Calculated properties

ωB97X-D3(BJ) predicts that the reactant-side complex (gas-phase protolysis, Ta(NH$_{2}$)$_{3}$Cl$_{2}$ + NH$_{3}$ → Ta(NH$_{2}$)$_{4}$Cl + HCl) (spin singlet) has a Ta–Cl separation for the bond that undergoes scission in the reaction of 2.43 Å, a tantalum-chlorine bond order from Mayer analysis for the bond that the reaction breaks of 0.90, a H–N separation for the bond that undergoes scission in the reaction of 1.02 Å, a hydrogen-nitrogen bond order from Mayer analysis for the bond that the reaction breaks of 0.96, a distance between the Ta and N atoms that become bonded in the reaction of 2.36 Å and a MBO(Ta–N) for the bond formed during the reaction of 0.40.
r2SCAN ΔSCF on r2SCAN+rVV10 geometries gives a surface Zr atom (bonded to 6 O, and to Cl of the adsorbate; 1.3 Å below the adsorbate-free surface's top heavy atom; one of 4 alike) beside the adsorbed product of the step TiCl3* → TiCl2* + Cl* (earlier: TiCl4 dissociates at its bond to Cl) on clean m-ZrO$_{2}$($\bar{1}$11) (adsorbed at a surface density of 0.75 × 10¹⁴ per cm²) (remark: its lab check passed, but had no case like this; its calibration, in a metal, may not carry over; the product may have lower forms; less sure for a transition metal in a compound) a Zr 3d5/2 BE (vs. E$_{vac}$ of the adsorbate-free surface, one-point calibration to experiment) of 186.92 eV.
r2SCAN meta-GGA predicts that a Ga atom (bonded to 4 O; 3.53 Å from the defect) (the lower in shift of 2 such) at an O vacancy (charge +2; the missing O was bonded to 4 Ga; nearest metals Ga at 2.1 Å, Ga at 2.1 Å, Ga at 2.3 Å, Ga at 2.4 Å and Ga at 3.1 Å) in a-Ga$_{2}$O$_{3}$ (remark: not checked against measurements; a learned potential made the glass; without the cell's charged background, about 0.2 eV higher per unit of positive charge; with the core hole its sign may differ) has an initial-state Ga 1s core-level shift (CLS) from the mean Ga binding energy in the defect-free film of 0.56 eV and an initial-state Ga 1s core-level binding energy shift relative to the same atom in the defect-free structure of 0.41 eV.
RPBE on rescaled r2SCAN geometries predicts that interstitial Br in TaN (space group P-62m) (most stable site, Br takes a site of N and pushes that atom out, Br next to 5 Ta and 4 N, host N displaced off the lattice sites, Br taken from Br2 gas) (remark: not checked against measurements; the small cell strains the interstitial, raising its energy) has a heat of solution without zero-point correction of 9.05 eV and a solution energy including r2SCAN zero-point energy of 9.10 eV.
DFT (PBEsol) gives the band of the antisymmetric Ge-Si stretch of SiH bonded to two Ge and Si (mixed with the motion of the slab's own bonds; one mode per cell) at the reacting site after the step SiH2* → SiH* + H* (bridging neighbouring atoms of two dimers in one row (Ge and Ge)) on otherwise clean Si(001)-2×1 with a top layer of Ge (in-plane cell area of 2.4 nm²) (remark: not checked against measurements; the product may have lower forms; rough, from few k-points) an infrared band strength per cell, summed over the two in-plane axes of 98 km/mol.
r2SCAN+rVV10 gives the band of the C-C stretch of CH3 bonded to C (mixed with the wag of CH2 bonded to C and Ru; rock of CH2 bonded to C and Ru; the higher in wavenumber of 2 such; one mode per cell) at the reacting site after the step Ru(dmbd)(CO)3 → Ru(dmbd)(CO)2* + CO* (dmbd = 2,3-dimethylbutadiene) on clean Al(111) surface (in-plane cell area of 1.1 nm²) (remark: not checked against measurements; the product may have lower forms) a surface-normal component of the infrared intensity per cell of 0.1 km/mol.
ωB97X-D3(BJ) gives TS(IrH(CO)$_{3}$ + CH$_{4}$ → IrH$_{2}$(CH$_{3}$)(CO)$_{3}$, gas-phase oxidative addition) (S = 0 pathway) a magnitude of the imaginary vibrational frequency of 974 cm⁻¹ and a Hirshfeld charge of the first reactant fragment of -0.02 e.
harmonic transition-state theory on optB88-vdW//rev-vdW-DF2 gives the reaction AlHF2* → AlHF* + F* on Ir(111) (remark: the same calculation in rev-vdW-DF2 missed its lab check on barriers; a bond is so stretched that an adsorbate may be little more than its pieces; no saddle was found on the path) a log10(k$_{1}$/s⁻¹), forward step, T = 200 °C of 0.6, a log10(k$_{1}$/s⁻¹), forward step, T = 300 °C of 2.9 and a log10(k$_{1}$/s⁻¹), forward step, T = 400 °C of 4.5.